Computed values

With PBEsol, we obtain for PtGe6S2Se5 in C2/m a ⟨d_NN⟩ (Pt site, 6-fold coordination) of 2.688 Å.

Calculations on PtZrSe3Te in Pm with r2SCAN+rVV10 yield a ⟨d_NN⟩ (Pt site, 6-fold coordination) of 2.600 Å.

With r2SCAN+D3(BJ), we obtain for HfZrPtS3Se3 in Cm a ⟨d_NN⟩ (Pt site, 6-fold coordination) of 2.488 Å.

Calculations on HfPtS2Se2 in Cm with rVV10 yield a ⟨d_NN⟩ (Pt site, 6-fold coordination) of 2.537 Å.

Calculations on MnPtSeS3 in Cm with rev-vdW-DF2 yield a ⟨d_NN⟩ (Pt site, 6-fold coordination) of 2.423 Å.

Calculations on PtGe4S2Te3 in Cm with PBEsol yield a ⟨d_NN⟩ (Pt site, 6-fold coordination) of 2.649 Å.

Calculations on ordered ZrPtSi0.25Ge0.75 in Pm with r2SCAN yield a ⟨d_NN⟩ (Pt site, 6-fold coordination) of 2.682 Å.